* a-La–Ti–Al–O (15.6 at.% La, 14.1 at.% Ti, 7.4 at.% Al and 62.8 at.% O): r2SCAN+rVV10 (remark: a learned potential made the glass) mass density 4.963 g cm⁻³, E 98.6 GPa, cation coordination number (mean) 6.05, average bond distance 2.211 Å, formation energy -3.53 eV/atom
* a-GaGeSbSe (atomic ratio Ga:Ge:Sb:Se = 11:13.5:13:62.5): a learned potential mass density 4.640 g cm⁻³, number density of atoms 33.81 atoms/nm³, mean coordination number 2.769
* a-Ti–Nb–Si–O (21.4 at.% Ti, 8 at.% Nb, 2.6 at.% Si and 68 at.% O): r2SCAN+rVV10 (remark: a learned potential made the glass) mass density 3.972 g cm⁻³, E 98.7 GPa, cation coordination number (mean) 5.52, average bond distance 1.933 Å, formation energy -3.12 eV/atom
* a-Si–Y–O–N (34.9 at.% Si, 4.8 at.% Y, 27.2 at.% O and 33.2 at.% N): r2SCAN+rVV10 (remark: a learned potential made the glass) mass density 3.195 g cm⁻³, E 175 GPa, cation coordination number (mean) 4.34, average bond distance 1.840 Å, formation energy -1.97 eV/atom
* a-Y–Si–Ta–O (23.6 at.% Y, 6.5 at.% Si, 6.2 at.% Ta and 63.8 at.% O): r2SCAN+rVV10 (remark: a learned potential made the glass) mass density 5.364 g cm⁻³, E 101 GPa, cation coordination number (mean) 5.94, average bond distance 2.166 Å, formation energy -3.57 eV/atom
* amorphous Sb51Si13Te36: r2SCAN+rVV10 (remark: a learned potential made the glass) mass density 5.550 g cm⁻³, E 25.2 GPa, mean coordination number 2.87, average bond distance 2.786 Å, formation energy 0.0724 eV/atom
* a-Ta–Te–O (8.6 at.% Ta, 23.3 at.% Te and 68.1 at.% O): r2SCAN+rVV10 (remark: a learned potential made the glass) mass density 6.103 g cm⁻³, E 57.8 GPa, cation coordination number (mean) 4.52, average bond distance 1.960 Å, formation energy -1.67 eV/atom
* a-GeSiAsTeSe (atomic ratio Ge:Si:As:Te:Se = 18:10:30:34.4:7.6): a learned potential mass density 4.765 g cm⁻³, number density of atoms 32.50 atoms/nm³, mean coordination number 2.899
* a-Ti–Hf–O (20.7 at.% Ti, 12.7 at.% Hf and 66.7 at.% O): r2SCAN+rVV10 (remark: a learned potential made the glass) mass density 6.085 g cm⁻³, E 132 GPa, cation coordination number (mean) 5.89, average bond distance 2.006 Å, formation energy -3.46 eV/atom
* a-InTeSe (atomic ratio In:Te:Se = 17:75:8): r2SCAN+rVV10 (remark: a learned potential made the glass) mass density 5.674 g cm⁻³, E 21.8 GPa, mean coordination number 2.84, average bond distance 2.829 Å, formation energy -0.0951 eV/atom
* amorphous Ti42Ta40Si11Ba7 oxide: r2SCAN+rVV10 (remark: a learned potential made the glass) mass density 5.589 g cm⁻³, E 99.0 GPa, cation coordination number (mean) 5.66, average bond distance 2.023 Å, formation energy -3.15 eV/atom
* a-GeAsTe (atomic ratio Ge:As:Te = 25:24:51): r2SCAN+rVV10 (remark: a learned potential made the glass) mass density 5.267 g cm⁻³, E 23.1 GPa, mean coordination number 2.77, average bond distance 2.613 Å, formation energy 0.0692 eV/atom
* a-Si–Al–Sr–O (29.4 at.% Si, 3.1 at.% Al, 2.1 at.% Sr and 65.5 at.% O): r2SCAN+rVV10 (remark: a learned potential made the glass) mass density 2.440 g cm⁻³, E 70.0 GPa, cation coordination number (mean) 4.20, average bond distance 1.743 Å, formation energy -3.00 eV/atom
* amorphous La83Hf17 oxide: r2SCAN+rVV10 (remark: a learned potential made the glass) mass density 6.831 g cm⁻³, E 88.1 GPa, cation coordination number (mean) 6.50, average bond distance 2.408 Å, formation energy -3.71 eV/atom
* amorphous Si81Ba19 oxide: r2SCAN+rVV10 (remark: a learned potential made the glass) mass density 2.976 g cm⁻³, E 60.1 GPa, cation coordination number (mean) 4.62, average bond distance 1.986 Å, formation energy -3.05 eV/atom
* NiIrP amorphous alloy (atomic ratio Ni:Ir:P = 56:28:16): r2SCAN (remark: a learned potential made the glass) mass density 12.63 g cm⁻³, mean coordination number 11.6, average bond distance 2.530 Å, formation energy -0.0996 eV/atom
* amorphous Sn71W16Zn13 oxide: r2SCAN+rVV10 (remark: a learned potential made the glass) mass density 6.573 g cm⁻³, E 107 GPa, cation coordination number (mean) 5.60, average bond distance 2.026 Å, formation energy -1.82 eV/atom
* amorphous Ge30Si10S37.2Se22.8: a learned potential mass density 3.285 g cm⁻³, number density of atoms 36.28 atoms/nm³, mean coordination number 2.767
* a-In–Sn–Zr–Mg–O (16.9 at.% In, 9.4 at.% Sn, 7.1 at.% Zr, 4.1 at.% Mg and 62.5 at.% O): r2SCAN+rVV10 (remark: a learned potential made the glass) mass density 6.154 g cm⁻³, E 111 GPa, cation coordination number (mean) 5.71, average bond distance 2.116 Å, formation energy -2.25 eV/atom
* amorphous La54Y36Sr10 oxide: r2SCAN+rVV10 (remark: a learned potential made the glass) mass density 5.612 g cm⁻³, E 81.1 GPa, cation coordination number (mean) 6.08, average bond distance 2.398 Å, formation energy -3.63 eV/atom
* a-Ta–Nb–Zr–O (15.3 at.% Ta, 11.3 at.% Nb, 2.3 at.% Zr and 71.1 at.% O): r2SCAN+rVV10 (remark: a learned potential made the glass) mass density 5.941 g cm⁻³, E 86.7 GPa, cation coordination number (mean) 5.73, average bond distance 1.976 Å, formation energy -2.99 eV/atom
* a-SnGeTeS (atomic ratio Sn:Ge:Te:S = 14:36:19:31): r2SCAN+rVV10 (remark: a learned potential made the glass) mass density 4.756 g cm⁻³, E 31.0 GPa, mean coordination number 2.96, average bond distance 2.587 Å, formation energy -0.144 eV/atom
* MoNi amorphous alloy (atomic ratio Mo:Ni = 65:35): r2SCAN (remark: a learned potential made the glass) mass density 9.803 g cm⁻³, mean coordination number 12.5, average bond distance 2.725 Å, formation energy 0.204 eV/atom
* amorphous Fe71Ni14Y8Zr7: r2SCAN (remark: a learned potential made the glass) mass density 7.301 g cm⁻³, mean coordination number 12.4, average bond distance 2.697 Å, formation energy 0.0434 eV/atom